DFT results

Calculations on the reaction AlMe2Cl → AlMeCl* + Me* (dissociative adsorption) on Si(100)-p(2×2) buckled-dimer surface, adsorbate-free (computational cell spanning 1.18 nm^2) with HSE06-D3(BJ)//r2SCAN+rVV10 (remark: its k-points omit Γ, so the gap may be too wide) yield a calculated thin-slab band gap including surface states before the reaction of 0.80 eV, an E_HOMO − E_vac of the slab before the reaction step of -5.50 eV, a position of the initial slab's lowest empty electronic state relative to E_vac of -4.70 eV and a calculated electronic gap of the thin slab model with its surface states after reaction and before any product desorbs of 1.00 eV. Calculations on the reaction O-Ge(OEt)3* + Te(SiMe3)2 → O-Ge(OEt)2(Te(SiMe3))* + SiMe3(OEt) (ligand swap with a co-reactant; following O-H* + Ge(OEt)4 → O-Ge(OEt)3* + EtOH; the grafted Ge is bonded to one O of the surface) on α-cristobalite SiO2(101) with a single-silanol density of 4.9 nm⁻² (computational cell spanning 1.63 nm^2) with HSE06-D3(BJ)//r2SCAN+rVV10 yield a calculated thin-slab band gap including surface states before the reaction of 7.05 eV, an E_HOMO − E_vac of the slab before the reaction step of -8.11 eV, a position of the initial slab's lowest empty electronic state relative to E_vac of -1.06 eV, a calculated HOMO–LUMO gap of the thin slab at the TS (including surface states) of 4.52 eV, a calculated thin-slab band gap including surface states after the reaction and removal of any gaseous product of 4.72 eV and a top of the slab's occupied states referenced to vacuum after the step once any gaseous product has left of -6.03 eV. With HSE06-D3(BJ)//r2SCAN+rVV10, we obtain for the etch step H(g) → H (on the site's neighbour Si), with the surface's Si-Si parted (the first reaction of H• near the Ge-Si back bond of (*Ge)(*Si)(*SiF)GeF) on (2×1) Si0.5Ge0.5(100) with one fluorine atom chemisorbed on each atom of the surface dimers (near the site: one Si that starts bonded to Si at 2.34, Si at 2.37, Si at 2.37 and Ge at 2.40 Å, 1.22 nm² cell) (remark: its k-points omit Γ, so the gap may be too wide; one random arrangement of the alloy) a calculated band gap of the thin slab before the reaction step, including surface states of 1.82 eV, an E_HOMO − E_vac of the slab before reaction of -7.38 eV, a lowest unoccupied orbital energy of the initial slab on the absolute vacuum scale of -5.55 eV and a calculated post-reaction thin-slab bandgap (products adsorbed, surface states included) of 1.07 eV. Calculations on the reaction H2(g) + CH3* → H* + CH4(g) (exchange with a surface group; the molecule's H atom bonds to the surface group's C atom, and the rest of the molecule stays on the surface) at a surface Ga atom on otherwise clean GaP(110) surface (a neighbouring P is H-terminated, 1.25 nm² supercell) with HSE06-D3(BJ)//r2SCAN+rVV10 (remark: its k-points omit Γ, so the gap may be too wide) yield a calculated thin-slab band gap including surface states before the reaction of 2.38 eV, an E_HOMO − E_vac of the slab before the reaction step of -5.88 eV, a position of the initial slab's lowest empty electronic state relative to E_vac of -3.50 eV, a calculated HOMO–LUMO gap of the thin slab at the TS (including surface states) of 2.45 eV, a calculated thin-slab band gap including surface states after the reaction and removal of any gaseous product of 2.41 eV and a top of the slab's occupied states referenced to vacuum after the step once any gaseous product has left of -5.99 eV.